DFT results

- Sc6Al2N (space group Fm-3m): r2SCAN E_surf for the lowest-energy termination of the most easily formed face 1.29 J/m^2, Φ (lowest-energy face, lowest-energy termination) 3.83 eV
- Ag8Cu8Zn8Sn7OsSe32 (space group I-4): r2SCAN+rVV10 net spin moment 0.0 μB/atom
- Bi4GeS7 (space group P-3m1), substitutional Ta impurity at the Bi site: a hydrogen-like model (on r2SCAN+rVV10's band mass) (remark: a hydrogen-like estimate) E_C − E_D (HSE06) 0.00 eV, HSE06 trap depth of the deepest defect level, relative to the nearest band edge 0.00 eV
- Sc4C2S (space group Cmcm): r2SCAN+rVV10 shear elastic modulus 83 GPa, tensile modulus 202 GPa
- Mg6VO8 (space group Fm-3m): r2SCAN shear elastic modulus 107 GPa, tensile modulus 260 GPa
- LaY (space group R3m): r2SCAN formation energy 0.0 eV per atom
- Cd2Si2AsP3 (space group C2): a search for surface states (r2SCAN) (remark: may differ on a face or cut of like energy) computed energy depth to which empty surface states extend into the bandgap 0.39 eV, computed band gap narrowing due to occupied surface states 0.00 eV, computed energy range of the band gap covered by surface states 0.39 eV
- GdInO3 (space group P63cm): r2SCAN (remark: the magnetic order is undecided) maximum on-site magnetic moment 6.87 Bohr magnetons, saturation magnetic polarisation J_s 0.38 T, ferromagnetic stabilization energy relative to the lowest competing magnetic order -3 meV per magnetic atom
- ZnGa2GeN4 (space group I-42m): r2SCAN+rVV10 formation energy -0.5 eV per atom
- YMg4Ga2 (space group P42/mnm): r2SCAN volume per atom 22 Å^3/atom
- ZrOSe (space group P2_13): r2SCAN volume per atom 17 Å^3/atom
- Zr3Co4Ge4 (space group Immm): r2SCAN shear elastic modulus 92 GPa, tensile modulus 229 GPa
- CrSBr (space group Pmmn): r2SCAN+rVV10 barrier height for layer gliding 5.06 meV/Å^2, sliding energy barrier (higher value if there are two interlayer gaps) 5.06 meV/Å^2
- CdGeN2 (space group Pmc21): r2SCAN volume per atom 13 Å^3/atom
- Ta3Fe3AlSi5 (space group Immm), (112) surface: r2SCAN specific surface energy 2.3 J/m^2
- C49 ZrSi2, Ru in dilute solid solution: r2SCAN solution enthalpy ΔH_sol of ruthenium 0.76 eV, ruthenium solution energy E_sol at saturation 2.46 eV, lattice volume change per dissolved ruthenium atom -5.5 Å³